DFT results

4H-SiC, doped with 10^18 cm⁻³ Al and 10^19.8 cm⁻³ Ge, grown at 1400 °C with anion share 1 by VASP (PBEsol with hybrid band edges) -> base-10 logarithm of the hole concentration per cm³ 15.97, log₁₀ of the charge carried by compensating defects in e per cm³ 13.11, supersaturation expressed as a chemical potential difference -0.0354 eV
aluminum-doped 4H-SiC with a doping concentration of 10^17.9 cm⁻³, annealed at 1250 °C after growth at 1400 °C, an anion share of 1 and a hydrogen pressure of 10^−3 bar by our DFT code (r2SCAN) (remark: hydrogen from H2 or its compound with the anion, whichever gives it the lower chemical potential) -> base-10 logarithm of the hole concentration per cm³ 17.38, supersaturation expressed as a chemical potential difference -1.16 eV
10^16.9 cm⁻³ Ag-doped ZnTe from growth at 620 °C and anion share 1 by HSE (33% exact exchange) defect energies in mass action -> base-10 logarithm of the hole concentration per cm³ 16.93, supersaturation expressed as a chemical potential difference -0.705 eV
10^15 cm⁻³ Zn-doped CuI from growth at 200 °C and anion share 0.85 by HSE (33% exact exchange) defect energies with mass action -> base-10 logarithm of the hole concentration per cm³ 20.24
10^18 cm⁻³ Nb-doped WS2 from growth at 900 °C and anion share 0.65 by VASP (PBEsol) -> base-10 logarithm of the hole concentration per cm³ 17.55, supersaturation expressed as a chemical potential difference -1.22 eV
450 °C-annealed ZnTe with a ZnSe content of 40% and nitrogen doping of 10^20 cm⁻³ (growth conditions: 500 °C, anion share 0, 10^0 bar hydrogen) by our DFT code (r2SCAN) -> base-10 logarithm of the hole concentration per cm³ 19.97, log10 of the solid solubility limit in atoms/cm³ 18.57, supersaturation expressed as a chemical potential difference 0.221 eV
InP, doped with 10^18.5 cm⁻³ Zn, grown at 480 °C with anion share 0.8 by VASP (PBEsol with hybrid band edges) -> base-10 logarithm of the hole concentration per cm³ 17.20, log₁₀ of the charge carried by compensating defects in e per cm³ 18.08, supersaturation expressed as a chemical potential difference 0.308 eV
SnSe, doped with 10^19.36 cm⁻³ Na, grown at 500 °C with anion share 1 by HSE (33% exact exchange) defect energies in mass action -> base-10 logarithm of the hole concentration per cm³ 19.43, log₁₀ of the charge carried by compensating defects in e per cm³ 15.2, supersaturation expressed as a chemical potential difference -0.0699 eV